r2SCAN with semicore states run on In-Zn-O in the amorphous phase (In:Zn at. ratio 2:1), In atom (bonded to 5 O at 2.11 to 2.16 Å), defect-free, quenched sample 5 (remark: such values missed their lab check, which had only other elements; a learned potential made the glass) finished: ¹¹⁵In quadrupolar coupling constant C_Q = -195 MHz
LAK on r2SCAN geometries run on In-Ga-O in the amorphous phase (In:Ga at. ratio 3:1), In atom (bonded to 5 O; to 6 O without the defect; 2.82 Å from the defect) at interstitial H (charge -1; as a hydroxyl; nearest metals In at 2.4 Å, In at 2.6 Å, In at 2.8 Å, In at 2.8 Å and In at 3.5 Å) (remark: such values missed their lab check, which had only other elements; a learned potential made the glass; it may ionize in a larger cell; metals trap two of the electrons, and in HSE06 such forms are almost never as stable as charge +1; includes a lasting rearrangement of the glass) finished: ¹¹⁵In quadrupolar coupling constant C_Q = 170 MHz
LAK on r2SCAN geometries run on In-Ga-O in the amorphous phase (In:Ga at. ratio 2:1), In atom (bonded to 6 O; 2.61 Å from the defect) at interstitial H (charge -1; as a hydroxyl; nearest metals In at 2.6 Å, In at 2.6 Å, In at 2.6 Å, Ga at 2.8 Å and In at 2.9 Å) (remark: such values missed their lab check, which had only other elements; a learned potential made the glass; it may ionize in a larger cell; metals trap two of the electrons, and in HSE06 such forms are almost never as stable as charge +1; the sign means little, as η is near 1) finished: ¹¹⁵In quadrupolar coupling constant C_Q = -177 MHz
LAK on r2SCAN geometries run on non-crystalline In–Ga–Zn oxide with [In]:[Ga]:[Zn] = 5:1:6, In atom (with a share of the trapped electrons; neighbours O at 2.17, 2.19, 2.20, 2.27 and 2.38 Å; nearest metal Zn at 2.71 Å; 2.01 Å from the defect) at an O vacancy holding one H (charge -1; as H on metal; the missing O was bonded to 1 In, 1 Ga and 2 Zn; nearest metals Ga at 1.5 Å, Zn at 1.9 Å, In at 2.0 Å, Zn at 2.7 Å and Zn at 2.8 Å) (remark: such values missed their lab check, which had only other elements; a learned potential made the glass; it may ionize in a larger cell; metals trap two of the electrons, and in HSE06 such forms are almost never as stable as charge +1) finished: ¹¹⁵In quadrupolar coupling constant C_Q = -207 MHz, quadrupolar asymmetry = 0.64
r²SCAN run on amorphous In-Ga-Zn oxide (In:Ga:Zn = 4:1:1), In atom (bonded to 6 O; 2.42 Å from the defect) at an O vacancy with one H 4.2 Å away (charge -1; as H on metal; the missing O was bonded to 1 In and 2 Ga; the metals nearest to the vacant site are Zn at 1.7 Å, In at 1.8 Å, In at 2.3 Å, In at 2.4 Å and Ga at 3.5 Å) (remark: such values missed their lab check, which had only other elements; a learned potential made the glass; metals trap two of the electrons, and in HSE06 such forms are almost never as stable as charge +1) finished: ¹¹⁵In quadrupolar coupling constant C_Q = 122 MHz, quadrupolar asymmetry = 0.56
LAK on r2SCAN geometries run on amorphous In-Ga-Zn oxide (In:Ga:Zn = 3:2:1), In atom (bonded to 6 O at 2.07 to 2.32 Å), defect-free, quenched sample 6 (remark: such values missed their lab check, which had only other elements; a learned potential made the glass) finished: ¹¹⁵In quadrupolar coupling constant C_Q = -255 MHz
r2SCAN with semicore states run on In-Zn-O in the amorphous phase (In:Zn at. ratio 5:1), In atom (bonded to 5 O at 2.06 to 2.21 Å) (the higher in coupling of 2 such), defect-free, quenched sample 5 (remark: such values missed their lab check, which had only other elements; a learned potential made the glass) finished: ¹¹⁵In quadrupolar coupling constant C_Q = 252 MHz
LAK on r2SCAN geometries run on In-Ga-O in the amorphous phase (In:Ga at. ratio 1:1), In atom (bonded to 5 O; 3.71 Å from the defect) at interstitial H (charge -1; as a hydroxyl; nearest metals Ga at 2.4 Å, In at 2.7 Å, In at 2.8 Å, Ga at 3.0 Å and Ga at 3.1 Å) (remark: such values missed their lab check, which had only other elements; a learned potential made the glass; it may ionize in a larger cell; metals trap two of the electrons, and in HSE06 such forms are almost never as stable as charge +1) finished: ¹¹⁵In quadrupolar coupling constant C_Q = 253 MHz